DFT results

Sr4Zr3PbO12 (space group P-1) was studied in DFT (PBEsol), where its m_e* equals 0.50 m_e.

Within DFT (r2SCAN), Ba2MgSe2I2 (space group I4/mmm) is found to have a theoretical direct band gap of 2.762 eV.